DFT results

crystal; symmetry; functional; result
K₆Br₅F; C2/m, No. 12; r²SCAN+rVV10; "mean Bader charge on potassium atoms 0.84 e; mean Bader charge on bromine atoms -0.83 e; mean Bader charge on fluorine atoms -0.89 e"
C₁₀H₁₂F₆NO₂P; P1̄, No. 2; r²SCAN+rVV10; "mean Bader charge on carbon atoms 0.19 e; mean Bader charge on hydrogen atoms 0.24 e; mean Bader charge on phosphorus atoms 4.00 e; mean Bader charge on oxygen atoms -1.22 e; mean Bader charge on nitrogen atoms -1.31 e; mean Bader charge on fluorine atoms -0.83 e"
Bi₄(BO₃)₄(O₂); P1̄, No. 2; r2SCAN; "mean Bader charge on bismuth atoms 2.02 e; mean Bader charge on boron atoms 2.41 e; mean Bader charge on oxygen atoms -1.26 e"
Sr₂Pt₃Zn₅; Ibam, No. 72; r2SCAN; "mean Bader charge on strontium atoms 1.42 e; mean Bader charge on platinum atoms -1.23 e; mean Bader charge on zinc atoms 0.17 e"
Mg₃ZnO₄; Cm, No. 8; r2SCAN; "mean Bader charge on magnesium atoms 1.73 e; mean Bader charge on zinc atoms 1.25 e; mean Bader charge on oxygen atoms -1.61 e"
Na₃AcBi₂Te₆; C2/m, No. 12; r²SCAN+rVV10; "mean Bader charge on sodium atoms 0.85 e; mean Bader charge on bismuth atoms 0.89 e; mean Bader charge on actinium atoms 1.91 e; mean Bader charge on tellurium atoms -1.04 e"
RbAg₂TaBr₈; P1̄, No. 2; r²SCAN+rVV10; "mean Bader charge on rubidium atoms 0.87 e; mean Bader charge on silver atoms 0.50 e; mean Bader charge on tantalum atoms 2.29 e; mean Bader charge on bromine atoms -0.52 e"
Y₂FeGe₄; Amm2, No. 38; r2SCAN; "mean Bader charge on yttrium atoms 1.67 e; mean Bader charge on iron atoms -0.19 e; mean Bader charge on germanium atoms -0.79 e"
AsF3; Pna21; r²SCAN+rVV10; "mean Bader charge on arsenic atoms 2.10 e; mean Bader charge on fluorine atoms -0.70 e"
Hf₃NiRhPdAl₃; P6̄, No. 174; r2SCAN; "mean Bader charge on hafnium atoms 1.60 e; mean Bader charge on nickel atoms -3.06 e; mean Bader charge on rhodium atoms -2.65 e; mean Bader charge on palladium atoms -2.36 e; mean Bader charge on aluminum atoms 1.09 e"
Zr4InN; P2/m; r2SCAN; "mean Bader charge on zirconium atoms 0.76 e; mean Bader charge on indium atoms -1.06 e; mean Bader charge on nitrogen atoms -1.99 e"
RhPtZn; Cm, No. 8; r2SCAN; "mean Bader charge on rhodium atoms -0.09 e; mean Bader charge on platinum atoms -0.49 e; mean Bader charge on zinc atoms 0.59 e"
Hf₄Mn₃Ru; P4/mmm, No. 123; r2SCAN; "mean Bader charge on hafnium atoms 1.20 e; mean Bader charge on manganese atoms -1.05 e; mean Bader charge on ruthenium atoms -1.65 e"
BaSrAuP; F4̄3m, No. 216; r²SCAN+rVV10; "mean Bader charge on barium atoms 1.28 e; mean Bader charge on strontium atoms 1.43 e; mean Bader charge on gold atoms -1.02 e; mean Bader charge on phosphorus atoms -1.69 e"
RbNa₂Ag₃As₂; R3̄m, No. 166; r²SCAN+rVV10; "mean Bader charge on rubidium atoms 0.73 e; mean Bader charge on sodium atoms 0.83 e; mean Bader charge on silver atoms -0.16 e; mean Bader charge on arsenic atoms -0.96 e"
SrCaYBiO₆; P1̄, No. 2; r2SCAN; "mean Bader charge on strontium atoms 1.61 e; mean Bader charge on calcium atoms 1.62 e; mean Bader charge on yttrium atoms 2.22 e; mean Bader charge on bismuth atoms 2.60 e; mean Bader charge on oxygen atoms -1.34 e"